DFT results

* cooperite (PtS), (101) slab, film thickness 12.1 Å: GGA-PBEsol surface formation energy 0.91 J/m2